DFT results

At the MACE-MPA-0 (machine-learned potential) level, intermetallic Cu3Ni [Pm-3m, cubic] shows a Debye temperature from elastic constants of 363.9 K.
According to PBEsol, a (0001)-oriented slab of TaSi2 (tantalum disilicide) (~9 Å thick, outermost Si replaced by As) (remark: doubtful) has a mean density of states in a window of roughly ±0.2 eV centred on EF of 0.307 states/eV per atom.
According to PBEsol, a (100)-oriented surface of rutile tin dioxide (9.5 Å thick film) has an E_vac − E_VBM of 8.10 eV. Experimentally, SnO2 (P42/mnm) has an ionisation energy of 8.6 eV.
According to vdW-DF, a neutral As vacancy (site 1 of 4) in Ga3SbAs2 [P3m1] (48-atom cell, from the pure elements) (remark: doubtful: it includes the strain energy of another functional's geometry) has a formation energy E_f of 1.47 eV.
According to PBE, Al2CTe [R3m] has a V/N of 19.6 Å3/atom.
According to optB86b-vdW, a (10-10)-oriented surface of AlN (aluminum nitride) (10.8 Å thick film) has an E_vac − E_CBM of 3.16 eV. In experiments on AlN (wurtzite, P63mc), the electron affinity is 1.9 eV (298 K).
At the PBEsol level, Al3P2As [P3m1] shows a static k value of 10.9.
According to LDA, the (001) surface of AuAl [Pnma] (9.4 Å film) has a mean density of states in a window of roughly ±0.2 eV centred on EF of 0.332 states/eV per atom.
According to PBEsol, a neutral Cu monovacancy in 2H delafossite copper indium oxide (32 atoms per supercell) (remark: doubtful) has a net spin magnetization integrated over the cell of 1 μ_B.
At the PBEsol level, a (111)-oriented surface of CaF2-type nickel disilicide (12.4 Å thick film) shows a work function φ of 4.56 eV. Experimentally, NiSi2 (Fm-3m) has a work function of 5.03 eV.
According to PBEsol, a (100)-oriented surface of intermetallic IrGa3 [P4_2/mnm, tetragonal] (6.5 Å thick film) has a surface formation energy of 1.63 J/m².
At the PBE level, a (110)-oriented slab of MgO (magnesium oxide) (~14 Å thick, outermost Mg replaced by Ni) shows a work function φ of 5.54 eV.
At the SCAN level, a Cl-on-O substitution in CuO (cupric oxide) [P4_2/mmc, tetragonal] (substitution level 1/16) shows a mean density of states in a window of roughly ±0.4 eV centred on EF of 0.565 states/eV per atom.
At the PBE level, MgCdCu4Si2Se8 [Pm] (remark: doubtful: it includes the strain energy of another functional's geometry) shows a mixing energy relative to MgCu2SiSe4 and CdCu2SiSe4 in the Pmn21 structure of 0.254 meV/atom.
According to r2SCAN, Cl substituting for Se (site 1 of 2) in Mg2SSe [R3m] (1 in 8) (remark: doubtful) has a substitution energy of 1.71 eV.
According to LDA, a sheet of AlBN2 has an E_vac − E_CBM of 2.17 eV.
According to PET-OMAD-S+D3(BJ) (machine-learned potential), ZrTiSeS5 [Pm] has an enthalpy of formation of -1.27 eV atom⁻¹.
According to MEAM (force field), a (100)-oriented surface of intermetallic PdNi5 [C2/m, monoclinic] (15.1 Å thick film) has a surface formation energy of 1.90 J/m².
At the PBEsol level, a (110)-oriented surface of intermetallic Fe4CoPt5 [P4/mmm, tetragonal] (5.7 Å thick film) shows an average nearest-neighbor distance of 2.618 Å, a slab thickness between the outermost nuclei of 3.751 Å and a shortest interatomic contact of 2.571 Å.
According to PET-MAD-S 1.6 (machine-learned potential), a (010)-oriented surface of hafnium platinum silicide (HfPtSi2) [Pmc2_1, orthorhombic] (20.4 Å thick film) has a surface formation energy of 3.00 J/m².
At the r2SCAN level, intermetallic InGaBi2 [R-3m, rhombohedral] shows a mean density of states in a window of roughly ±0.2 eV centred on EF of 0.595 states/eV per atom and a ⟨vF⟩ of 9.425 10⁵ m/s.
At the PBE level, neutral O at an interstitial site in zirconium tantalum carbide (ZrTa4C5) [I4/m, tetragonal] (relative to the pure elements, supercell of 30 atoms) (remark: doubtful: it includes the strain energy of another functional's geometry) shows a formation energy E_f of 2.08 eV.
According to PBE+D3(BJ), a Cu-on-Mg substitution in H4MgZnO4 [C2/m, monoclinic] (substitution level 1/4) has a net spin magnetization integrated over the cell of 1 μ_B and a maximum site-projected spin moment of 0.643 μ_B.
At the PBE level, a (11-20)-oriented surface of Ga5P2As3 [R3m, rhombohedral] (5.9 Å thick film) shows an E_vac − E_CBM of 4.75 eV.
At the PBE level, a neutral N vacancy (next to 2 Mo and 4 W) in WMoN2 [Pmm2] (32-atom cell) shows an average outward breathing displacement of the defect's nearest neighbours of -0.026 Å and a largest host-atom relaxation distance of 0.057 Å.
According to PBE+rVV10L, a (010)-oriented surface of lead tin selenide (Pb5SnSe6) [C2/m, monoclinic] (6.4 Å thick film) (remark: doubtful: it includes the strain energy of another functional's geometry) has a surface formation energy of 0.61 J/m².
At the PBE+D3(BJ) level, an ultrathin sheet of NiBr2 (nickel(II) bromide) [R-3m, rhombohedral] (number of layers: 1) shows an E_vac − E_VBM of 5.92 eV.
According to PBEsol, a (100)-oriented slab of InBi (indium bismuthide) (~7 Å thick, outermost Bi replaced by Sb) has a mean density of states in a window of roughly ±0.2 eV centred on EF of 0.589 states/eV per atom.
At the PBEsol level, a (110)-oriented surface of intermetallic CoFe [Pm-3m, cubic] (11.9 Å thick film) shows an average nearest-neighbor distance of 2.390 Å, a slab thickness between the outermost nuclei of 9.964 Å and a shortest interatomic contact of 2.324 Å.
At the LDA level, a Hf-on-Ge substitution (next to 6 S) in GeSSe [P-3m1, trigonal] (substitution level 1/8) shows a mean density of states in a window of roughly ±0.4 eV centred on EF of 0.245 states/eV per atom.
According to r2SCAN, aluminum gallium arsenide (Al2GaAs3) [P1, triclinic] has an average electron effective mass of 0.17 m_e.
According to r2SCAN+D3(BJ), Se substituting for Te (3-fold site) in In3Te4 [R-3m] (1 in 16) has a unit-cell edge length a of 4.266 Å, a c-axis length of 40.73 Å, an average bond length at the dopant site (3 nearest neighbors) of 2.698 Å and a change in average atomic volume of -1.148 %.